Formula  Space group  Method  Wire-grid extinction ratio at 365 nm [dB]  Wire-grid transmittance at 365 nm [%]
Y5AlTe4  I4/m  Meep, on r2SCAN  16.4  69